Computed values

According to EV93, TbSeO3Cl in Pnma has a highest spin magnetic moment among all atomic sites of 5.793 μ_B. According to HSE06, rhenium incorporated on the titanium sublattice (Re_Ti) in ilmenite-type zinc metatitanate in R-3 (1/8 substitution) (remark: doubtful: differences from other cells or methods may come from unequal k-meshes, smearings or other settings) has a highest spin magnetic moment among all atomic sites of 1.703 μ_B.